According to r2SCAN+rVV10, Rb3Nb2Br9(0001) surface [P6_3/mmc, hexagonal] (Rb termination above 3 Br) has a moment within spheres of topmost atoms (Nb) of 0.59 μB.